Calculated properties

Crystal	Symmetry	Case	Functional	Remark	Energy of the overall reaction per atom removed [eV]
bulk InF3	R-3c	etch reaction InF3(s) + H(Me2amd)(g) → InF2(Me2amd)(g) + HF(g) (Me2amd = N,N'-dimethylacetamidinate)	HSE06-D3(BJ)//r2SCAN+rVV10	only r2SCAN+rVV10 has a lab check's verdict	2.52
NiCl₂(101̄4)	-	reaction Ni* + 2 Cl* + 2 SMe2(g) → Ni vacancy + NiCl2(SMe2)2(g) at a top Ni atom (originally bonded to 5 Cl), 1.44 nm² supercell	rev-vdW-DF2//r2SCAN+rVV10	not checked against measurements; another spin state is close in energy	0.74
ZnO bulk phase	P63mc	etch reaction ZnO(s) + 2 CH3OH(g) → Zn(OCH3)2(g) + H2O(g)	ωB97M-V//r2SCAN+rVV10	only r2SCAN+rVV10 has a lab check's verdict	2.21
amorphous HfF₄	-	reaction Hf* + 4 F* + 4 HCl(g) → Hf vacancy + HfCl4(g) + 4 HF(g) at a top Hf atom (originally bonded to 6 F), 1.39 nm² supercell	r2SCAN+rVV10	this method missed its lab check on which materials etch; one site of one small amorphous model	3.76
(011̄2) face of α-AlF₃ after addition of one AlF₃ formula unit	-	reaction Al* + 3 F* + 3 Ga(NMe2)3(g) → Al(NMe2)3(g) + 3 GaF(NMe2)2(g) at the added Al atom (originally bonded to 5 F), 1.92 nm² supercell	HSE06-D3(BJ)//r2SCAN+rVV10	r2SCAN+rVV10 missed its lab check on which materials etch	4.12
a-Al₂O₃ with 7.2 F/nm²	-	reaction Al* + 3 F* + 2 H(Me2amd)(g) → Al vacancy + AlF(Me2amd)2(g) + 2 HF(g) (Me2amd = N,N'-dimethylacetamidinate) at a top Al atom (originally bonded to 2 O and 2 F), 1.11 nm² supercell	ωB97M-V//r2SCAN+rVV10	r2SCAN+rVV10 missed its lab check on which materials etch; one patch of a glass that a learned potential made; the surface is metastable, as it has a lower form	3.37
HfF₄ bulk phase	C2/c	etch reaction HfF4(s) + 4 HI(g) → HfI4(g) + 4 HF(g)	HSE06-D3(BJ)//r2SCAN+rVV10	only r2SCAN+rVV10 has a lab check's verdict	3.21
HfO₂ bulk phase	P21/c	etch reaction HfO2(s) + 4 Hacac(g) → Hf(acac)4(g) + 2 H2O(g)	r2SCAN+rVV10	-	-0.03
m-HfO₂(1̄11) chlorinated to 9.2 Cl per nm²	-	reaction Hf* + 4 Cl* + 2 HNMe2(g) → Hf vacancy + HfCl2(NMe2)2(g) + 2 HCl(g) at a top Hf atom (originally bonded to 4 O and 3 Cl), 1.31 nm² supercell	RPBE//r2SCAN+rVV10	r2SCAN+rVV10 missed its lab check on which materials etch; includes the strain of a crowded layer; may include a rearrangement of the surface	-0.62
sixfold-coordinated site on GaF₃(011̄2)	-	reaction Ga* + 3 F* + Hacac(g) → Ga vacancy + GaF2(acac)(g) + HF(g) at a top Ga atom (originally bonded to 6 F), 2.01 nm² supercell	r2SCAN+rVV10	this method missed its lab check on which materials etch	3.57
ScF₃ bulk phase	Pm-3m	etch reaction ScF3(s) + 2 CO(g) → ScF3(CO)2(g)	HSE06-D3(BJ)//r2SCAN+rVV10	only r2SCAN+rVV10 has a lab check's verdict	2.65
LaF₃ bulk phase	P-3c1	etch reaction LaF3(s) + NMe3(g) → LaF3(NMe3)(g)	ωB97M-V//r2SCAN+rVV10	only r2SCAN+rVV10 has a lab check's verdict	3.58
fluorinated (010)-oriented beta-phase Ga₂O₃, fluorine areal density 11.6×10¹⁴ cm⁻²	-	reaction Ga* + 3 F* + 3 Si(CH3)3(OCH3)(g) → Ga vacancy + Ga(OCH3)3(g) + 3 SiF(CH3)3(g) at a top Ga atom (originally bonded to 3 F and 2 O), 1.37 nm² supercell	ωB97M-V//r2SCAN+rVV10	r2SCAN+rVV10 missed its lab check on which materials etch; the surface is metastable, as it has a lower form	4.15
ZrF₄ bulk phase	C2/c	etch reaction ZrF4(s) + pyridine(g) → ZrF4(py)(g) (py = pyridine)	HSE06-D3(BJ)//r2SCAN+rVV10	only r2SCAN+rVV10 has a lab check's verdict	1.22
In₂O₃ bulk phase	Ia-3	etch reaction 1/2 In2O3(s) + 3 HCl(g) + CH3CN(g) → InCl3(CH3CN)(g) + 1.5 H2O(g)	ωB97M-V//r2SCAN+rVV10	only r2SCAN+rVV10 has a lab check's verdict; the last uptake includes an O atom's return to its site	-1.09
YF₃ bulk phase	Pnma	etch reaction YF3(s) + 3 Hacac(g) → Y(acac)3(g) + 3 HF(g)	r2SCAN+rVV10	-	3.43